We ran ωB97M-V/C-PCM//B3LYP-D4 on the breaking of the Si-O bond in a cluster model of SiO2, Si(OSiH3)F2-OSiH3, on reaction with OH⁻ in the aqueous phase (4 additional explicit H₂O, etchant at 1 mol L⁻¹, associative reaction path) (remark: this method missed its lab check; the change with temperature is unreliable) and found that its per-bond log10 TST rate (rate in s⁻¹) for 1 M etchant at T = 80 °C is 3.1.
We ran r2SCAN on vacant O site near the junction of Si4O5N2 with the (001) surface of Si (0.6 Å from interface 2 on the Si side) (remark: one site in one model; shallow levels aren't counted; a nearby site is lower; a lower state of another sort isn't counted) and found that its stable charge state throughout the Si band gap is 0.00 e.
We ran HSE06 on diffusion of interstitial platinum in zinc-blende gallium(III) arsenide (path: the lowest for long-range travel, charge 0) and found that its E_m is 0.54 eV.
When H3PO4-mediated Mo–O bond scission in the MoO3 model cluster MoO2(OH)-OMoO2OH in water (no explicit water beyond the model, etchant concentration 1 mol·L⁻¹, initial binding of the new group at the metal) is calculated with ωB97M-V/SMD//B3LYP-D4 (remark: this method missed its lab check; includes the metal's uptake of water; the metal may hold too few waters; forms with a further bridge, which can be much lower, were left out), the E_elec(PC) rel. to isolated reactants is -44.6 kJ/mol.
We ran PBEsol ΔSCF on r²SCAN geometries on the complex formed by hydrogen in an interstitial position and a rhenium-on-tungsten substitution (H_i–Re_W) in 2H-tungsten diselenide (2H polytype, at the measured lattice, charge 0, atom: Se with 2 W at 2.52 to 2.58 Å and 1 Re at 2.58 Å, 2.5 Å from the defect) (remark: such values missed their lab check, which had only other elements) and found that its Se 3d core-electron binding energy shift (ΔCEBE) relative to the pristine lattice is -0.06 eV.
When the complex formed by a magnesium-on-silicon substitution and a magnesium-on-silicon substitution (Mg_Si–Mg_Si) in 4H-silicon carbide (one Si(h) and one Si(k) site, total magnetic moment 3 μB in charge state -1 and 2 μB in charge state -2, metastable configuration for charge -2) is calculated with HISS (remark: the spin is unsure; the pair isn't bound at some charges; this method missed its lab check), the (−1/−2) double acceptor level above the valence band is 1.36 eV and the (−1/−2) double acceptor level below the conduction band is 2.32 eV.
When the aqueous half-reaction [Cu(H2PO2)(H2O)5]⁺ + e⁻ → [Cu(H2PO2)(H2O)2] + 3 H2O (ligand, in any protonation state: hypophosphite) is calculated with ωB97M-V/SMD//B3LYP-D4 with no outer waters and a literature proton hydration energy (remark: this method missed its lab check; the method's mean absolute error on like measurements is 0.49 V), the standard electrode potential relative to the standard hydrogen electrode (SHE) is 0.60 V.
When the surface reaction SiHCl3_ad → SiCl3_ad + H_ad on Si-terminated MoSi2(112) (tetragonal phase) in the presence of 16.9 coadsorbed F per nm² (1.24 nm² of surface per periodic cell) is calculated with harmonic transition-state theory on optB88-vdW//rev-vdW-DF2 (remark: the same calculation in rev-vdW-DF2 missed its lab check on clean surfaces' barriers; the surface itself rearranges; the layer rearranges into a higher form than its reference, and a lower one may exist; the layer has a lower arrangement that the search missed; may include a further rebuilding of the surface; further bonds break past the saddle), the lg(k_rev/s⁻¹) at 300 °C, site-normalised, unit coverages is -5.7.
We ran HISS on Br on O's site in bixbyite In2O3 (Ia-3) (net spin 0 μB at charge +3 and 1 μB at charge +2) (remark: a lower electronic state was found; the host also self-traps holes; such barriers missed their lab check, and real ones can be far lower) and found that its classical barrier for hole capture at charge state +2 (configuration-coordinate diagram) is 0.35 eV and its E_b (Marcus), hole capture, q = +2 is 0.25 eV.
When the bimolecular gas-phase exchange BH2CH3 + SiH4 → BH3 + SiH3CH3 is calculated with ωB97X-D3(BJ), the distance between the B and C atoms of the reacting bond in the first reactant is 1.56 angstrom, the MBO of the reacting B–C bond in reactant 1 is 1.16, the Hirshfeld charge of B in the first reactant is 0.18 e, the d(Si–H) of the reacting bond in the second reactant is 1.48 angstrom, the Mayer bond order of the reacting Si-H bond in the second reactant is 0.96 and the Hirshfeld charge on Si in the second reactant is 0.29 e.
When an O atom (bonded to 3 In at 2.02 to 2.12 Å) in amorphous phase of In-Ga-Zn-O with 10:1:1 cation stoichiometry (pristine structure from quench run 7) is calculated with r2SCAN (remark: such values missed their lab check; a learned potential made the glass), the ¹⁷O quadrupolar coupling constant C_Q is 5.20 MHz and the electric-field-gradient (EFG) asymmetry η is 0.64.
When the bismuth–vacancy pair (E center) (Vac_Si–Bi_Si) in diamond cubic silicon (charge 0, spin 1/2, about Cs symmetry, nucleus: Si with 4 Si at 2.36 Å, 3.83 Å from the atom with the most spin, mean of 2 alike) is calculated with r²SCAN on HSE06 geometries (remark: the ground state is unsure; may be spin-contaminated), the Voronoi atomic spin population ρ is 0.034 electrons.
When the complex formed by a manganese-on-gallium substitution and an arsenic-on-nitrogen substitution (Mn_Ga–As_N) in hexagonal gallium(III) nitride (q = +1, S = 3/2, approximate Cs symmetry) is calculated with r²SCAN on HSE06 geometries, the total spin population on the As atoms is -0.13 electrons, the total spin population on the Ga atoms is 0.10 electrons, the total spin population on the Mn atoms is 2.97 electrons and the total spin population on the N atoms is 0.06 electrons.
We ran rev-vdW-DF2 on an ordered monolayer of the carboxylic acid C5H10O2 (R-COOH → RCOO* + H*, R = butyl, H* on a surface anion) on clean rutile TiO2 (110) surface (packing density 3.49 molecules/nm², 2 per supercell) (remark: sensitive to the slab's thickness; protons moved, so the layer isn't quite the equation's product) and found that its N_gauche in the tails is 0 per cell, its mean molecule–substrate bond count is 1.5 per molecule and its mean O_ads–Ti_surf bond length is 2.11 angstrom.
We ran PBEsol on the band of the umbrella of SiH3 bonded to Ge (one mode per cell) at the reacting site after the step SiH4(g) → SiH3* + H* (at the two atoms of one dimer (bare Ge and bare Ge)) on Ge(001)-2×1 with adsorbed Cl on all spectator sites (cell covering 2.6 square nanometres) (remark: the product may have lower forms) and found that its harmonic vibrational wavenumber ν̃ is 780 1/cm.
When the gas-phase ligand exchange WH(O)Cl3 + SiH4 → WH2(O)Cl2 + SiH3Cl is calculated with transition-state theory with Eckart tunneling on ωB97M-V//ωB97X-D3(BJ) (ωB97X-V for some structures) (remark: not checked against measurements; part of the path wasn't followed, so the barrier may be higher), the log₁₀ of the rate coefficient in cm³ molecule⁻¹ s⁻¹ at 100 °C in the high-pressure limit is -23.7, the log₁₀ of the rate coefficient in cm³ molecule⁻¹ s⁻¹ at 200 °C in the high-pressure limit is -21.6, the log₁₀ of the rate coefficient in cm³ molecule⁻¹ s⁻¹ at 300 °C in the high-pressure limit is -20.2 and the log₁₀ of the rate coefficient in cm³ molecule⁻¹ s⁻¹ at 400 °C in the high-pressure limit is -19.1.